[HSE06] Ta3W3Li4 (Amm2): energy of formation = 0.57 eV per atom
[HSE06] In2SeBr6 (I4/m): energy of formation = -0.44 eV per atom